Simulation summary

With BEEF-vdW, we obtain for monoclinic CoGe in C2/m a DOS near EF (about ±0.4 eV) of 0.735 states/eV per atom.
With r2SCAN+SOC, we obtain for a neutral H interstitial in In2AlN2As in P3m1 (24-atom cell) a DOS near EF (about ±0.4 eV) of 0.085 states/eV per atom.
Calculations on As substituting for S (site 3 of 4) in W2MoVS8 in Imm2 (1 in 16) with r²SCAN yield a DOS near EF (about ±0.4 eV) of 0.414 states/eV per atom.
With GGA-PBEsol, we obtain for TaNb2W6Al3 in Immm, No. 71 a DOS near EF (about ±0.4 eV) of 0.889 states/eV per atom, a Hill-averaged shear modulus GH of 54.48 GPa, a Young's modulus E in the Hill approximation of 151.3 GPa, a polycrystalline Poisson's ratio ν (Hill average) of 0.389, a polycrystalline longitudinal sound velocity of 4.695 km s⁻¹ and a transverse elastic wave velocity in the polycrystal of 2.003 km s⁻¹.